First-principles data

trigonal ZrNb$_2$Mn$_8$Al (space group No. 156) by PBE -> volumetric mass density 7.824 g/cm^3, mean nearest-neighbour (NN) spacing 2.482 Å, lattice parameter a 4.789 Å, cell parameter along the c axis 7.944 Å, mean bond length at the Zr site for 16-fold coordination 2.878 Å, mean bond length at the Nb site for 16-fold coordination 2.854 Å